Simulation summary

Mo$_{2}$WRu$_{3}$Ni$_{6}$ (C2/m, #12) by WC => DOS within ~0.4 eV of E$_{F}$ 0.899 states/eV per atom
Sc$_{3}$HfZr$_{2}$Ru$_{6}$ (Immm, #71) by r2SCAN => DOS within ~0.4 eV of E$_{F}$ 0.475 states/eV per atom, maximum zone-centre vibrational frequency of the computational cell 288.9 1/cm, mixing energy relative to ScZrRu$_{2}$ and ScHfRu$_{2}$ in the Fm-3m structure -0.034 meV per atom
Zr$_{4}$FeNi (I422, #97) by vdW-DF3-opt2 => DOS within ~0.4 eV of E$_{F}$ 1.215 states/eV per atom, mixing energy relative to Zr$_{2}$Ni and Zr$_{2}$Fe in the I4/mcm structure 14.20 meV per atom
Ta$_{2}$NiIrPt$_{2}$Zn$_{2}$ (C222, #21) by HSE06 => DOS within ~0.4 eV of E$_{F}$ 0.385 states/eV per atom, Voigt–Reuss–Hill shear modulus 72.64 GPa, VRH-averaged elastic modulus E 197.5 GPa, maximum zone-centre vibrational frequency of the computational cell 224.6 1/cm, mixing energy relative to TaIrPtZn and TaNiPtZn in the I-4m2 structure 12.78 meV per atom, VRH Poisson's ratio 0.360
Ir3Ru (Imm2) by r2SCAN => DOS within ~0.4 eV of E$_{F}$ 1.061 states/eV per atom, maximum zone-centre vibrational frequency of the computational cell 221.4 1/cm, enthalpy of mixing ΔH$_{mix}$ with respect to pure P63/mmc ruthenium and P63/mmc iridium -52.99 meV per atom
Lu$_{3}$ScB$_{8}$ (P6/mmm, #191), +2% (11-20) biaxial strain by rev-vdW-DF2 => DOS within ~0.4 eV of E$_{F}$ 0.299 states/eV per atom, ΔE vs. the undeformed cell 12.01 meV per atom, average in-plane normal stress (+ tensile, − compressive) 8.569 GPa
Mn$_{2}$BiS (C2/m, #12) by HSEsol => DOS within ~0.4 eV of E$_{F}$ 0.212 states/eV per atom, spin polarization P close to the Fermi level -7.19 %, maximum spin magnetic moment on a single atom 4.521 μ_B
FePtNi10 (C2/m), -2.4% uniaxial strain along [010], other dimensions held by MGGAC => DOS within ~0.4 eV of E$_{F}$ 0.721 states/eV per atom, spin polarization P close to the Fermi level -62.37 %, maximum spin magnetic moment on a single atom 3.242 μ_B
Zr3S2Se2Te2 (C2/m) by r²SCAN+D3(BJ) => DOS within ~0.4 eV of E$_{F}$ 0.170 states/eV per atom, maximum zone-centre vibrational frequency of the computational cell 314.2 1/cm
TaVRh$_{2}$ (P4/mmm, #123) by MS-B86bl => DOS within ~0.4 eV of E$_{F}$ 0.945 states/eV per atom, mixing energy relative to VRh and TaRh in the P4/mmm structure -10.89 meV per atom
TiSb$_{2}$Rh$_{9}$ (P-3m1, #164), cell parameters taken from TiV$_{2}$Rh$_{9}$ by PBEsol => DOS within ~0.4 eV of E$_{F}$ 0.658 states/eV per atom
Ca$_{4}$YScTe$_{6}$ (C2/m, #12) by WC => DOS within ~0.4 eV of E$_{F}$ 0.462 states/eV per atom
PtAlSn (F-43m, #216) by TPSS (remark: doubtful) => DOS within ~0.4 eV of E$_{F}$ 0.373 states/eV per atom
SrCaPtAu (C2, #5) by LDA => DOS within ~0.4 eV of E$_{F}$ 0.383 states/eV per atom
Ti2WMoS2Se6 (Pmm2), -1% biaxial strain in the (010) plane by r²SCAN+D3(BJ) => DOS within ~0.4 eV of E$_{F}$ 0.477 states/eV per atom, ΔE vs. the undeformed cell 2.640 meV per atom, average in-plane normal stress (+ tensile, − compressive) -2.136 GPa
Sn4Cd2SeTe5 (P3m1) by TASK => DOS within ~0.4 eV of E$_{F}$ 0.077 states/eV per atom